BEEF-vdW predicts that a (110) slab of cubic EuHg (Pm-3m) (film 10.7 angstroms in thickness) has a work function φ of 3.18 eV.

GGA-PBEsol gives a (110) slab of tetragonal HgSb2 (I41/amd) (film 10.3 angstroms in thickness) (remark: doubtful) a mean density of states in a window of roughly ±0.2 eV centred on E_F of 0.477 states/eV per atom.

HISS predicts that a slab model of the (001) surface of MoCo2 (~8 Å slab cut parallel to {0001} of the hexagonal parent structure, with Ru occupying the outermost Co sites) has a work function φ of 5.11 eV.

HSE06 hybrid DFT gives a Pb-for-In substitution (Pb_{In}) (site 4 of 6) in monoclinic In6AlSb7 (Cm) (1 out of 18) (remark: doubtful: it includes the strain energy of another functional's geometry) an energy of substitution of 1.21 eV.